Compound & Space group & Case & Method & Remark & Surface energy γ [J m⁻²] \\
\hline
Pd5Zn4Al(110) surface & P4/mmm & slab thickness = 4.4 Å & BEEF-vdW & doubtful: it includes the strain energy of another functional's geometry & 1.12 \\
Ca5MnP4(010) surface & Cm & slab thickness = 8.1 Å & r²SCAN & not the ground state & 1.10 \\
Ta6Ru5Rh(100) surface & C2/m & slab thickness = 12.5 Å & HSE & doubtful: it includes the strain energy of another functional's geometry & 3.20 \\
YCuSi3(100) surface & P2/m & slab thickness = 7.9 Å & OFR2 & doubtful: it includes the strain energy of another functional's geometry & 1.29 \\
PdAg4Sn(010) surface & C2/m & slab thickness = 4.3 Å & optB88-vdW & doubtful: it includes the strain energy of another functional's geometry & 0.86 \\
NaAg2Cl3(001) surface & I4/mmm & slab thickness = 16.4 Å & HSE & - & 0.13 \\
Nb5S2(110) surface & I4/mmm & slab thickness = 9.5 Å & SCAN+rVV10 & doubtful: it includes the strain energy of another functional's geometry & 1.76 \\
LaScSe2 & R-3m & (11-20) surface, 15.9 Å film & LDA & doubtful: it includes the strain energy of another functional's geometry & 1.05 \\
BaLa2Co(11-20) surface & P-3m1 & slab thickness = 10.1 Å & MACE-MPA-0 (machine-learned potential) & - & 0.57 \\
PdNi5(10-10) surface & P-3m1 & slab thickness = 11.0 Å & r²SCAN+rVV10 & doubtful: it includes the strain energy of another functional's geometry & 2.34 \\
PdNi2Sn4(10-11) surface & R-3m & slab thickness = 10.6 Å & HSE & doubtful: it includes the strain energy of another functional's geometry & 0.96 \\
ZnWN2 & P63/mmc & (11-20) surface, 5.8 Å film & GGA-PBEsol & - & 2.78 \\
SnPtO4(100) surface & Cmmm & slab thickness = 9.8 Å & HSE & doubtful: it includes the strain energy of another functional's geometry & 1.87 \\
MoCrC(11-20) surface & P3m1 & slab thickness = 7.3 Å & PET-OMat-S (machine-learned potential) & - & 3.07 \\
PdNiIn3(11-20) surface & P-3m1 & slab thickness = 8.9 Å & HSE & doubtful: it includes the strain energy of another functional's geometry & 0.97 \\
GaAl2P2Sb(010) surface & Cm & slab thickness = 6.0 Å & r²SCAN+SOC & - & 0.83 \\
GdCu2Si2(100) surface & I4/mmm & slab thickness = 5.9 Å & r²SCAN & doubtful: it includes the strain energy of another functional's geometry & 1.73 \\
RhPdNiAl(110) surface & F-43m & slab thickness = 4.2 Å & HSE12s & doubtful: it includes the strain energy of another functional's geometry & 1.16 \\
Hf2Rh2Au(100) surface & P4/mbm & slab thickness = 11.0 Å & r²SCAN & - & 1.84 \\
RhSbS(001) surface & P213 & slab thickness = 9.0 Å & GGA-PBEsol & - & 1.14 \\
Cu2HfS3(010) surface & P21/m & slab thickness = 7.3 Å & HSE & - & 0.42 \\
HfV3In2C2 & P3m1 & (11-20) surface, 7.6 Å film & r²SCAN+rVV10 & - & 2.41 \\
CaRu2As2(100) surface & I4/mmm & slab thickness = 6.2 Å & WC & doubtful: it includes the strain energy of another functional's geometry & 1.61 \\
YPdBC(100) surface & P4/nmm & slab thickness = 9.3 Å & BEEF-vdW & doubtful: it includes the strain energy of another functional's geometry & 1.74 \\